First-principles data

Within r²SCAN+rVV10, the Ti (0001)/ML ZrSe3 contact (remark: the sheet didn't stay whole) is found to have a unrelaxed work of separation of 5.08 J/m², a spacing of 1.92 Å, a work function of the contact of 4.59 eV and a change of vacuum level on adding the sheet of 0.744 eV. the tetragonal Sn (100)/tetragonal NbTe4 (100) interface was studied in r²SCAN+rVV10, where its work of separation equals 0.604 J/m², its shortest distance across equals 3.01 Å and its contact potential equals -0.922 eV. the junction between GaN and In0.125Al0.75Ga0.125N, coherently strained to (10−10)-oriented GaN was studied in HSE06 with spin–orbit coupling, where its electron barrier from the first layer into the second equals 0.390 eV, its calculated first layer's gap equals 3.22 eV and its calculated second layer's gap equals 3.97 eV. a film of hexagonal Yb3Si5 (10-10) on hexagonal SrIn2P2 (0001) was studied in r²SCAN+rVV10 with HSE06 band edges (remark: this method failed a lab check: a barrier's change between two metals on one substrate), where its electron barrier equals 0.869 eV and its hole barrier equals 0.133 eV. Within r2SCAN, Hf0.5Sc0.5O1.27N0.32 on a 4H-SiC substrate (remark: a learned potential made the glass) is found to have an insulator density of 6.71 g/cm³ and an insulator's optical permittivity of 4.62. Within r²SCAN+rVV10 with HSE06 band edges, a film of rhombohedral Pt2Te3 (0001) on orthorhombic GdAlO3 (110) (remark: this method failed a lab check: a barrier's change between two metals on one substrate; 4f levels left out) is found to have an electron barrier of 3.86 eV and a hole barrier of 2.98 eV. Within r²SCAN+rVV10, I41/amd YSi2(001) on Fm-3m ScN(100) (remark: this method failed a lab check: work of separation) is found to have a work of separation of 1.34 J/m². a Sc (0001) coating on Sc2O3 (110) was studied in r²SCAN+rVV10 (remark: this method failed a lab check: a work of adhesion's change between two substrates), where its work of separation equals 1.99 J/m², its work of adhesion (at most twice the metal's surface energy) equals 1.99 J/m² and its contact angle equals 71.0 degrees.